Calculated properties

DFT (PBE) run on Ir2Al9 [P21/c], (001) surface, 8.7 Å film finished: average distance from each atom to its closest neighbor = 2.500 angstrom, z_max − z_min of the slab's atomic positions = 8.189 angstrom, separation of the closest pair of atoms = 2.455 angstrom
DFT (PBEsol) run on Zr2SiGe(100) [Pmn21], 5.7 Å slab finished: average distance from each atom to its closest neighbor = 2.579 angstrom, z_max − z_min of the slab's atomic positions = 4.081 angstrom, separation of the closest pair of atoms = 2.465 angstrom
DFT (PBEsol) run on NaLi2Sc3N3Cl3(010) [Cm], 5.0 Å slab finished: average distance from each atom to its closest neighbor = 2.069 angstrom, z_max − z_min of the slab's atomic positions = 6.967 angstrom, separation of the closest pair of atoms = 1.833 angstrom
DFT (PBEsol) run on fluorite-type Al2Cu [Fm-3m], (110) surface, 8.1 Å film finished: average distance from each atom to its closest neighbor = 2.485 angstrom, z_max − z_min of the slab's atomic positions = 6.150 angstrom, separation of the closest pair of atoms = 2.479 angstrom
DFT (PBEsol) run on δ1-molybdenum mononitride(11-20), 7.1 Å slab finished: average distance from each atom to its closest neighbor = 2.102 angstrom, z_max − z_min of the slab's atomic positions = 5.557 angstrom, separation of the closest pair of atoms = 2.053 angstrom
DFT (PBE) run on Mg3CdO4(010) [C2/m], 6.2 Å slab finished: average distance from each atom to its closest neighbor = 2.032 angstrom, z_max − z_min of the slab's atomic positions = 4.775 angstrom, separation of the closest pair of atoms = 1.970 angstrom
DFT (PBEsol) run on ZrPtSe4, two-dimensional crystal finished: average distance from each atom to its closest neighbor = 2.562 angstrom, separation of the outermost nuclei along the surface normal = 3.229 angstrom, average distance d_avg from Pt to the 6 nearest atoms = 2.538 angstrom, average distance d_avg from Zr to the 6 nearest atoms = 2.676 angstrom
DFT (PBEsol) run on tetragonal tungsten trioxide(100) [P4/ncc], 10.5 Å slab finished: average distance from each atom to its closest neighbor = 1.797 angstrom, z_max − z_min of the slab's atomic positions = 10.58 angstrom, separation of the closest pair of atoms = 1.714 angstrom
PBE+D3(BJ) run on antimony selenide (Sb2Se3) [Pnma], two-dimensional crystal, 1L finished: average distance from each atom to its closest neighbor = 2.716 angstrom, separation of the outermost nuclei along the surface normal = 6.250 angstrom, lattice parameter along the a axis = 3.991 angstrom, lattice parameter b = 9.717 angstrom
DFT (PBE) run on GaInAsSb [P3m1], (11-20) surface, 6.6 Å film finished: average distance from each atom to its closest neighbor = 2.573 angstrom, z_max − z_min of the slab's atomic positions = 4.904 angstrom, separation of the closest pair of atoms = 2.443 angstrom
DFT (PBE) run on dreyerite (bismuth vanadate), (110) face, 10.5 Å slab finished: average distance from each atom to its closest neighbor = 1.821 angstrom, z_max − z_min of the slab's atomic positions = 9.803 angstrom, separation of the closest pair of atoms = 1.673 angstrom
DFT (r2SCAN) run on In3PAs2 [I-4m2], (100) surface, 6.4 Å film finished: average distance from each atom to its closest neighbor = 2.592 angstrom, z_max − z_min of the slab's atomic positions = 4.819 angstrom, separation of the closest pair of atoms = 2.538 angstrom
PBE+D3(BJ) run on TiMoSe4 [Pmma], two-dimensional crystal, 3-layer slab finished: average distance from each atom to its closest neighbor = 2.531 angstrom, separation of the outermost nuclei along the surface normal = 15.88 angstrom, average interlayer spacing = 6.268 angstrom
DFT (PBE) run on FeNi4(100) [C2/m], 3.6 Å slab finished: average distance from each atom to its closest neighbor = 2.397 angstrom, z_max − z_min of the slab's atomic positions = 2.562 angstrom, separation of the closest pair of atoms = 2.390 angstrom
DFT (PBEsol) run on ZrTi2N3 [P-3m1], (10-10) surface, 8.0 Å film finished: average distance from each atom to its closest neighbor = 2.017 angstrom, z_max − z_min of the slab's atomic positions = 6.770 angstrom, separation of the closest pair of atoms = 1.924 angstrom
DFT (PBE) run on CdMnS2(100) [Pmn21], 6.1 Å slab finished: average distance from each atom to its closest neighbor = 2.397 angstrom, z_max − z_min of the slab's atomic positions = 4.429 angstrom, separation of the closest pair of atoms = 2.329 angstrom
DFT (PBEsol) run on PdNi2(001) [C2/c], 8.4 Å slab finished: average distance from each atom to its closest neighbor = 2.490 angstrom, z_max − z_min of the slab's atomic positions = 6.422 angstrom, separation of the closest pair of atoms = 2.473 angstrom
DFT (PBEsol) run on SrCuSb(11-20) [P63/mmc], 4.5 Å slab finished: average distance from each atom to its closest neighbor = 2.665 angstrom, z_max − z_min of the slab's atomic positions = 2.535 angstrom, separation of the closest pair of atoms = 2.493 angstrom
DFT (PBE) run on merenskyite (palladium ditelluride), (10-10) face, 7.1 Å slab finished: average distance from each atom to its closest neighbor = 2.666 angstrom, z_max − z_min of the slab's atomic positions = 5.522 angstrom, separation of the closest pair of atoms = 2.662 angstrom
DFT (PBE) run on Al2O3 [R3m], (11-20) surface, 9.1 Å film finished: average distance from each atom to its closest neighbor = 1.813 angstrom, z_max − z_min of the slab's atomic positions = 8.737 angstrom, separation of the closest pair of atoms = 1.711 angstrom
DFT (PBEsol) run on Nb2CN(10-10) [P-3m1], 10.4 Å slab finished: average distance from each atom to its closest neighbor = 2.153 angstrom, z_max − z_min of the slab's atomic positions = 9.050 angstrom, separation of the closest pair of atoms = 2.105 angstrom
DFT (PBE) run on GaNbC2 [P63mc], (10-10) surface, 5.9 Å film finished: average distance from each atom to its closest neighbor = 1.978 angstrom, z_max − z_min of the slab's atomic positions = 5.328 angstrom, separation of the closest pair of atoms = 1.928 angstrom
DFT (PBE) run on WTiO4(010) [Cmmm], 13.9 Å slab finished: average distance from each atom to its closest neighbor = 1.959 angstrom, z_max − z_min of the slab's atomic positions = 13.27 angstrom, separation of the closest pair of atoms = 1.856 angstrom
DFT (PBEsol) run on W3GeSi5 [Fmm2], (010) surface, 6.8 Å film finished: average distance from each atom to its closest neighbor = 2.524 angstrom, z_max − z_min of the slab's atomic positions = 4.758 angstrom, separation of the closest pair of atoms = 2.497 angstrom
DFT (PBEsol) run on rutile tin dioxide(100) [P42/mnm], 11.9 Å slab finished: average distance from each atom to its closest neighbor = 2.039 angstrom, z_max − z_min of the slab's atomic positions = 11.66 angstrom, separation of the closest pair of atoms = 2.005 angstrom
DFT (PBE) run on ScTaGe4(110) [F222], 4.5 Å slab finished: average distance from each atom to its closest neighbor = 2.574 angstrom, z_max − z_min of the slab's atomic positions = 3.189 angstrom, separation of the closest pair of atoms = 2.557 angstrom
DFT (PBEsol) run on Ti2CN [P4/mmm], (110) surface, 6.4 Å film finished: average distance from each atom to its closest neighbor = 2.074 angstrom, z_max − z_min of the slab's atomic positions = 4.373 angstrom, separation of the closest pair of atoms = 2.004 angstrom
DFT (PBEsol) run on ZrTi4N5(001) [Immm], 15.2 Å slab finished: average distance from each atom to its closest neighbor = 2.063 angstrom, z_max − z_min of the slab's atomic positions = 13.60 angstrom, separation of the closest pair of atoms = 1.969 angstrom
rev-vdW-DF2 run on GeSb2Se4 [R3m], sheet, 2 layers finished: average distance from each atom to its closest neighbor = 2.780 angstrom, separation of the outermost nuclei along the surface normal = 23.66 angstrom
r2SCAN+D3(BJ) run on ScAlSe3 [P3m1], two-dimensional crystal, 1L finished: average distance from each atom to its closest neighbor = 2.446 angstrom, separation of the outermost nuclei along the surface normal = 6.363 angstrom, lattice parameter along the a axis = 3.857 angstrom
DFT (PBE) run on Ti2MoSi6 [C222], (001) surface, 6.5 Å film finished: average distance from each atom to its closest neighbor = 2.574 angstrom, z_max − z_min of the slab's atomic positions = 4.413 angstrom, separation of the closest pair of atoms = 2.563 angstrom
DFT (PBEsol) run on TiRh(11-20) [R-3m], 7.3 Å slab finished: average distance from each atom to its closest neighbor = 2.556 angstrom, z_max − z_min of the slab's atomic positions = 5.860 angstrom, separation of the closest pair of atoms = 2.486 angstrom